Computed values

| Formula | Symmetry | Functional | Result |
|---|---|---|---|
| Co1 Pu3 | Cmcm | DFT-r2SCAN | average QTAIM charge of Pu 0.38 e; average QTAIM charge of Co -1.15 e |
| Cu1 Pd4 | I4/mmm | DFT-r2SCAN | average QTAIM charge of Pd -0.07 e; average QTAIM charge of Cu 0.26 e |
| Ca3Cu2Sn4 | C2/m | DFT-r2SCAN | average QTAIM charge of Ca 1.36 e; average QTAIM charge of Cu -0.38 e; average QTAIM charge of Sn -0.83 e |
| Al1 Ba1 Ca1 Pd1 | R3m | r²SCAN+rVV10 | average QTAIM charge of Ba 0.86 e; average QTAIM charge of Ca 0.94 e; average QTAIM charge of Pd -2.49 e; average QTAIM charge of Al 0.68 e |
| C7H7N3OS | P-1 | r²SCAN+rVV10 | average QTAIM charge of C 0.41 e; average QTAIM charge of H 0.13 e; average QTAIM charge of O -1.24 e; average QTAIM charge of N -0.94 e; average QTAIM charge of S 0.25 e |
| Br1 Cs1 F3 Sb1 | P-1 | DFT-r2SCAN | average QTAIM charge of Cs 0.92 e; average QTAIM charge of Sb 2.06 e; average QTAIM charge of Br -0.68 e; average QTAIM charge of F -0.77 e |
| Ca3Pd2Sn7 | Cmmm | DFT-r2SCAN | average QTAIM charge of Ca 1.40 e; average QTAIM charge of Pd -0.99 e; average QTAIM charge of Sn -0.32 e |
| Cr1 Mn2 Pt9 | P4/mmm | DFT-r2SCAN | average QTAIM charge of Cr 1.21 e; average QTAIM charge of Mn 1.12 e; average QTAIM charge of Pt -0.38 e |
| Ca2 Ge3 Mg1 Zn4 | P-4m2 | DFT-r2SCAN | average QTAIM charge of Ca 1.40 e; average QTAIM charge of Mg 1.48 e; average QTAIM charge of Zn -0.29 e; average QTAIM charge of Ge -1.04 e |
| Ge7 Rh5 | I4mm | DFT-r2SCAN | average QTAIM charge of Rh -0.56 e; average QTAIM charge of Ge 0.40 e |
| Na1 O2 Tb1 | I4_1/amd | DFT-r2SCAN | average QTAIM charge of Na 0.85 e; average QTAIM charge of Tb 2.12 e; average QTAIM charge of O -1.48 e |
| IrPdBi6 | R-3 | r²SCAN+rVV10 | average QTAIM charge of Ir -0.91 e; average QTAIM charge of Pd -0.52 e; average QTAIM charge of Bi 0.24 e |
| C6H16Cl4N4Pt | P2_1/c | r²SCAN+rVV10 | average QTAIM charge of N -1.27 e; average QTAIM charge of H 0.19 e; average QTAIM charge of Pt 1.21 e; average QTAIM charge of C 0.44 e; average QTAIM charge of Cl -0.46 e |
| O12 Pa3 Rb4 U1 | Im-3m | DFT-r2SCAN | average QTAIM charge of Rb 0.84 e; average QTAIM charge of Pa 2.96 e; average QTAIM charge of U 2.81 e; average QTAIM charge of O -1.25 e |
| Cs2TeS2 | Cmc21 | r²SCAN+rVV10 | average QTAIM charge of Cs 0.78 e; average QTAIM charge of Te 0.37 e; average QTAIM charge of S -0.97 e |
| KLiMg2Br6 | C2/c | r²SCAN+rVV10 | average QTAIM charge of K 0.85 e; average QTAIM charge of Li 0.90 e; average QTAIM charge of Mg 1.70 e; average QTAIM charge of Br -0.86 e |